{"compound": "AgF", "system": "sheet, -1% biaxial strain in its plane", "method": "r²SCAN", "computed energy band gap [eV]": 0.23}